Simulation summary

We ran r2SCAN meta-GGA on Fe3Ir [No. 223] and found that its density of states within about 0.2 eV of the Fermi level is 0.490 states/eV per atom, its spin polarisation near the Fermi level is -26.04 % and its largest spin moment on one atom is 2.992 μB.
When CaCuAl [No. 189] is calculated with DFT (PBEsol), the density of states within about 0.2 eV of the Fermi level is 0.564 states/eV per atom, the shear modulus (Hill average) is 35.60 GPa, the Young's modulus (Hill average) is 89.68 GPa, the elastic constant C11 is 102.7 GPa, the elastic constant C12 is 36.20 GPa and the elastic constant C13 is 44.91 GPa.
When AgTaSe3 [No. 63] is calculated with TPSS, the density of states within about 0.2 eV of the Fermi level is 0.068 states/eV per atom.
When LaCo3Pd2 [No. 65] (-3% [010] uniaxial strain) is calculated with HSE06 hybrid DFT (remark: doubtful: the cells may be in different spin or electronic states, so their differences needn't come from the stated change), the density of states within about 0.2 eV of the Fermi level is 0.354 states/eV per atom, the spin polarisation near the Fermi level is -27.81 %, the largest spin moment on one atom is 2.156 μB, the energy relative to the unstrained cell is -4.670 meV/atom and the uniaxial stress, positive in tension is -2.421 GPa.
We ran DFT (PBEsol) on CaHfNbIr2 [No. 119] (using the CaTiNbIr2 cell parameters) and found that its density of states within about 0.2 eV of the Fermi level is 0.525 states/eV per atom, its Drude plasma energy (mean over directions) is 3.467 eV, its Drude plasma energy (in the basal plane) is 3.436 eV, its Drude plasma energy (along c) is 3.529 eV, its resistivity times mean free path, ρλ (mean over directions) is 17.41 10⁻¹⁶ Ω m² and its resistivity times mean free path, ρλ (in the basal plane) is 18.19 10⁻¹⁶ Ω m².
When SrIn2 [No. 141] is calculated with HSE06 hybrid DFT, the density of states within about 0.2 eV of the Fermi level is 0.496 states/eV per atom.
We ran HSE06 hybrid DFT on BaRhInSn [No. 160] and found that its density of states within about 0.2 eV of the Fermi level is 0.564 states/eV per atom and its mean Fermi velocity is 5.229 10⁵ m/s.
We ran r2SCAN+SOC on TaNbMn2 [P4/mmm] (on the lattice of HfNbMn2) and found that its density of states within about 0.2 eV of the Fermi level is 0.268 states/eV per atom.
When ScIr2In [No. 225] is calculated with AM05+SOC, the density of states within about 0.2 eV of the Fermi level is 0.191 states/eV per atom and the mean Fermi velocity is 3.904 10⁵ m/s.
When CaIrRhO6 [P312] (on the lattice of BaIrRhO6) is calculated with MS-PBEl, the density of states within about 0.2 eV of the Fermi level is 0.575 states/eV per atom, the spin polarisation near the Fermi level is 68.58 % and the largest spin moment on one atom is 0.862 μB.
When Sr2CaAl [No. 99] is calculated with PBEsol+D3(BJ), the density of states within about 0.2 eV of the Fermi level is 1.029 states/eV per atom.
We ran SCAN on NbNiSi [No. 74] and found that its density of states within about 0.2 eV of the Fermi level is 0.620 states/eV per atom.
We ran mBEEF on LaFeSb2 [No. 129] (remark: not the ground state; doubtful) and found that its density of states within about 0.2 eV of the Fermi level is 0.673 states/eV per atom.
When diiron silicide (Fe2Si) [No. 164] is calculated with r2SCAN meta-GGA (remark: doubtful), the density of states within about 0.2 eV of the Fermi level is 0.347 states/eV per atom, the spin polarisation near the Fermi level is 61.86 % and the largest spin moment on one atom is 2.801 μB.
When AgInAu2 [Pmm2] is calculated with LAK, the density of states within about 0.2 eV of the Fermi level is 0.307 states/eV per atom and the mean Fermi velocity is 10.56 10⁵ m/s.
When Ta3Ga [No. 223] is calculated with DFT (PBEsol), the density of states within about 0.2 eV of the Fermi level is 1.335 states/eV per atom.
We ran BLYP on Pt2NiAl3 [No. 160] (under biaxial strain of -0.5% in the (11-20) plane) and found that its density of states within about 0.2 eV of the Fermi level is 0.468 states/eV per atom.
We ran r2SCAN meta-GGA on Ti4IrAu [No. 123] and found that its density of states within about 0.2 eV of the Fermi level is 0.452 states/eV per atom, its Drude plasma energy (mean over directions) is 3.368 eV, its Drude plasma energy (in the basal plane) is 3.763 eV, its Drude plasma energy (along c) is 2.389 eV, its resistivity times mean free path, ρλ (mean over directions) is 17.21 10⁻¹⁶ Ω m² and its resistivity times mean free path, ρλ (in the basal plane) is 13.96 10⁻¹⁶ Ω m².
We ran WC on Ti2Nb2N3 [C2/m] and found that its density of states within about 0.2 eV of the Fermi level is 0.482 states/eV per atom.
When B20 PdAl ((001)-plane biaxial strain: +2%, cell clamped out of plane) is calculated with MS1, the density of states within about 0.2 eV of the Fermi level is 0.265 states/eV per atom, the energy relative to the unstrained cell is 12.92 meV/atom and the mean in-plane stress, positive in tension is 6.904 GPa.
When Zr2AuAg [No. 65] (using the Zr2AuZn cell parameters) is calculated with HSE03, the density of states within about 0.2 eV of the Fermi level is 0.783 states/eV per atom and the mean Fermi velocity is 5.935 10⁵ m/s.
When SrTi2Ir3 [No. 123] is calculated with HSE06 hybrid DFT, the density of states within about 0.2 eV of the Fermi level is 0.480 states/eV per atom, the shear modulus (Hill average) is 74.62 GPa, the Young's modulus (Hill average) is 192.7 GPa, the elastic constant C11 is 269.4 GPa, the elastic constant C12 is 79.83 GPa and the elastic constant C13 is 99.30 GPa.
We ran r2SCAN meta-GGA on LaScPt2 [Amm2] (on the lattice of LaYPt2) and found that its density of states within about 0.2 eV of the Fermi level is 0.724 states/eV per atom and its mean Fermi velocity is 3.873 10⁵ m/s.
We ran HISS on TiTa2Nb3 [P4/mmm] (+3% uniaxial strain along [110]) (remark: doubtful: it relaxed to a cell whose proportions differ from the given one's by over 8%) and found that its density of states within about 0.2 eV of the Fermi level is 0.953 states/eV per atom, its energy relative to the unstrained cell is -15.56 meV/atom and its uniaxial stress, positive in tension is -1.649 GPa.
We ran LAK on HfTaSe2Te2 [P2/m] and found that its density of states within about 0.2 eV of the Fermi level is 0.424 states/eV per atom.
When Hf2ZrCN2 [No. 156] (-1.5% [11-20] uniaxial strain) is calculated with r2SCAN meta-GGA, the density of states within about 0.2 eV of the Fermi level is 0.260 states/eV per atom, the energy relative to the unstrained cell is 3.840 meV/atom and the uniaxial stress, positive in tension is -6.746 GPa.
We ran DFT-LDA on La2GaTe [Cmcm] and found that its density of states within about 0.2 eV of the Fermi level is 0.832 states/eV per atom.
We ran r2SCAN meta-GGA on YCu2Ga2 [No. 139] and found that its density of states within about 0.2 eV of the Fermi level is 0.421 states/eV per atom.
We ran OFR2 on HfNb2N [No. 129] (under biaxial strain of +1% in the (001) plane) (remark: doubtful: the average over energy may be far from the value at the Fermi level itself, and can even change the other way) and found that its density of states within about 0.2 eV of the Fermi level is 0.738 states/eV per atom.
We ran DFT (PBEsol) on orthorhombic platinum silicide (-1% [001] uniaxial strain) and found that its density of states within about 0.2 eV of the Fermi level is 0.228 states/eV per atom, its energy relative to the unstrained cell is 0.942 meV/atom and its uniaxial stress, positive in tension is -2.075 GPa.
When V3C4 [No. 71] (using the V3B4 cell parameters) is calculated with r2SCAN+D3(BJ)-ATM, the density of states within about 0.2 eV of the Fermi level is 0.472 states/eV per atom.
We ran r2SCAN-L on AgIrZn2 [No. 119] and found that its density of states within about 0.2 eV of the Fermi level is 0.447 states/eV per atom and its mean Fermi velocity is 6.002 10⁵ m/s.